Computed values

We ran transition-state theory on r²SCAN+rVV10 on the reaction SiHCl* → SiH* + Cl* (decomposition of an adsorbed fragment; the group's Cl moves to a surface Ge atom that is three or more bonds from its site) bridging neighbouring atoms of two dimers in one row (Ge and Ge) on otherwise bare Si(001)-2×1 with a single-atomic-layer Ge termination (2.36 nm² surface cell) (remark: this method missed its lab check on barriers; a state with two lone dangling bonds may have a lower, spin-polarized form) and found that its log10 of the rate constant of crossing the barrier in s⁻¹ (from the start of the path, 400 °C) is 5.4, its log10 of the rate constant of crossing the barrier in s⁻¹ (from the start of the path, 600 °C) is 7.2, its log10 of the rate constant of crossing the barrier in s⁻¹ (from the start of the path, 800 °C) is 8.2 and its log10 of the rate constant of crossing the barrier in s⁻¹ (from the start of the path, 1000 °C) is 9.0.

We ran transition-state theory on HSE06-D3(BJ)//r²SCAN+rVV10 on the reaction Si3H8(g) → SiH(SiH3)2* + H* (dissociative adsorption) at the two atoms of the upper terrace's last dimer (bare Si and bare Si) on clean Si(001)-(2×1) with rebonded SB steps (4.73 nm² surface cell) (remark: r2SCAN+rVV10 missed its lab check on barriers; the steps were kept buckled, though a level form with spins is lower in some methods) and found that its log10 of the rate constant of crossing the barrier in s⁻¹ (from the adsorbed state, 800 °C) is 10.0 and its log10 of the rate constant of crossing the barrier in s⁻¹ (from the adsorbed state, 1000 °C) is 10.4.

When the etch step (*O)2Si(OH)2 + H2O(g) + H2O(g) → (*O)Si(OH)3 + *OH + H2O(g) (H2O breaking the Si-O back bond, with a second H2O as the proton's relay; once the site has reacted with 1 H2O) on hydroxylated low-cristobalite SiO₂(101) with 4.9 non-geminal silanols per nm² (1.63 nm² surface cell) is calculated with transition-state theory on HSE06-D3(BJ)//r²SCAN+rVV10 (remark: r2SCAN+rVV10 missed its lab check on barriers; a higher saddle may lie on the way), the log10 of the rate constant of crossing the barrier in s⁻¹ (from the adsorbed state, 25 °C) is -10.1, the log10 of the rate constant of crossing the barrier in s⁻¹ (from the adsorbed state, 250 °C) is -0.7 and the log10 of the rate constant of crossing the barrier in s⁻¹ (from the adsorbed state, 600 °C) is 4.2.